PBEsol predicts that Ca₄Cu₃NiSi₈ (space group C2/m, No. 12) has a longitudinal sound velocity vl (polycrystalline) of 5.925 km s⁻¹, a polycrystalline transverse sound velocity of 3.239 km s⁻¹ and an elastic-constant Debye temperature TD of 413.4 K.
r2SCAN+rVV10 gives the (110) face of AsRhZr (space group F4̄3m, No. 216) (d_slab = 4.3 Å) an ionization potential of 3.95 eV.
HSE06 predicts that Ir_Pd in PbPdTh (space group F4̄3m, No. 216) (1 out of 8) (remark: doubtful: it includes the strain energy of another functional's geometry) has an energy of substitution of 0.60 eV.
PBEsol predicts that S₅Ta₂ (space group C2/c, No. 15) has a mh* (harmonic average over directions) of 0.233 m0.
PBEsol gives the (110) face of MoTa₃W₂ (space group P4/mmm, No. 123) (d_slab = 6.8 Å) a WF of 4.82 eV.
HISS+SOC gives the (11-20) surface of CsTiO6I (space group P312) (5.2 Å film) an EA of 3.58 eV.
SevenNet-0 (machine-learned potential) predicts that CuInMgPt (space group F4̄3m, No. 216) has an atomic volume of 16.6 Å³/atom.
MS-B86bl gives HgBiAs (space group P3m1) a calculated band gap Eg of 0.00 eV.
r2SCAN+D3(BJ)-ATM predicts that a neutral Cu vacancy in CuSn2GaO4 (space group C2/m) (32-atom cell) has a calculated largest gap near EF of 1.180 eV and a calculated HOMO-LUMO energy gap ΔEHL of 0.000 eV.
PET-OMAD-S (machine-learned potential) predicts that neutral Sn_Sr in Mg₆Sn₃Sr₂ (space group P31m, No. 157) (33-atom supercell, referenced to the pure elements) has an E_form of 2.32 eV.
r2SCAN+rVV10 predicts that Cu_Ni in Nb₃Ni (space group Pm3̄n, No. 223) (1 out of 8) has an energy of substitution of 0.52 eV.
MACE-MPA-0 (machine-learned potential) predicts that neutral Ba_Au (8-fold site) in Au₃BaSi (space group C2/m, No. 12) (30-atom supercell, referenced to the pure elements) has an E_form of 1.15 eV.
PET-MAD-S 1.6 (machine-learned potential) gives neutral V_Bi in Bi₃Ca₅O₁₂ (space group P6̄2m, No. 189) (40-atom supercell, referenced to the pure elements) (remark: doubtful: the cell, or its vacuum, may be too small for this result) an E_form of 7.71 eV.
PBEsol gives the (100) surface of SrZn2GeSi (space group I4mm) (6.5 Å film) a specific surface energy of 0.95 J/m^2.
PBEsol gives Co₃Cu₃Pt₂ (space group C222, No. 21) an average bond length from Co to its 12 closest atoms of 2.574 Å.
r2SCAN predicts that BiLaPd₆ (space group P4/mmm, No. 123) has a unit cell dimension a of 4.172 Å and a c of 8.227 Å.
r2SCAN predicts that La_Nb in C15 Co₂Nb (1 out of 8) has an electronic DOS in a window of about ±0.4 eV centered on the Fermi energy of 1.310 states/eV per atom.
PBEsol+DMFT gives the (101) surface of CoPd2Al3 (space group P4/mmm) (11.1 Å film) a largest paramagnetic-state d-shell local moment at long times of 0.254 μB, a largest instantaneous d-shell magnetic moment of 1.355 μB and a m*/m_band of 1.265.
HSE06 predicts that Nb₂Rh₉Zn (space group P4/mmm, No. 123) has an electronic DOS in a window of about ±0.4 eV centered on the Fermi energy of 0.517 states/eV per atom, a Hill-averaged shear modulus GH of 138.9 GPa, a VRH Young's modulus of 353.8 GPa, a C11 of 403.4 GPa, a C12 of 186.1 GPa and a C13 of 195.9 GPa.
SOGGA predicts that YTiIr2Al (space group I-4m2) has an atomic volume of 17.9 Å³/atom.
r2SCAN+rVV10 predicts that the (001) face of tetragonal iron disilicide (d_slab = 5.1 Å) has a specific surface energy of 2.51 J/m^2.
r2SCAN gives the (11-20) surface of CsLiTiF6 (space group P312) (10.6 Å film) an EA of 4.29 eV.
HSE06 gives Hg₂Mo₂O₇ (space group P1̄, No. 2) a calculated largest gap near EF of 3.404 eV and a calculated HOMO-LUMO energy gap ΔEHL of 3.404 eV.
LDA gives Sb_Te (site 1 of 2) in SSeTe₂W₂ (space group P3m1, No. 156) (25% Sb substitution) (remark: doubtful) a total magnetic moment per cell of 0.000 μB and a maximum site-projected spin moment of 0.000 μB.